Calculated properties

gaseous MoEt5 / ωB97M-V//PBE0-D3(BJ) / ground-state 2S+1 2
bare Ru(0001) slab, reaction HfI4 → HfI3* + I*, slab cell with a surface area of 1.01 nm² / r2SCAN+rVV10 (remark: not checked against measurements; other bonds change too) / reaction energy with the products still adsorbed and the surface annealed, referenced to the separated reactants -5.75 eV
amorphous indium gallium zinc oxide with an atomic ratio of In:Ga:Zn = 2:1:1, O atom (bonded to 1 In, 1 Ga and 2 Zn at 1.84 to 2.38 Å), sample 4, generated by quenching, no defect introduced / r2SCAN (remark: such values missed their lab check; a learned potential made the glass) / oxygen-17 quadrupolar coupling C_Q 2.22 MHz / quadrupole asymmetry parameter η 0.78
O_Al in γ-TiAl(110) (Al termination, depth 2.7 Å), planes indexed using the cell with four atoms, the oxygen atom shifts off its site when relaxed / rev-vdW-DF2 / perpendicular height of oxygen measured from the outermost atoms of the clean surface -2.72 Å / shift of O from its lattice site 2.18 Å / closest oxygen–aluminum contact distance 1.98 Å / closest oxygen–titanium contact distance 2.05 Å / q_Bader(O) -1.52 e / largest atomic displacement in the host lattice 0.09 Å